monoclinic InAl2NP2 (No. 8) by SevenNet-0 (machine-learned potential) => B0 93 GPa
rhombohedral SiGe3 (No. 160), -1.5% equibiaxial strain in (0001) by rev-vdW-DF2 => E_strained − E_unstrained 5.535 meV per atom, avg. in-plane stress (+ = tension) -2.635 GPa
tetragonal CaPtGaAl2 (No. 107) by WC => volume 19 Å³ per atom
tetragonal MgZnTe2 (No. 122), +0.5% equibiaxial strain in (110) by PET-OMAD-S (machine-learned potential) => E_strained − E_unstrained 0.358 meV per atom, avg. in-plane stress (+ = tension) 0.358 GPa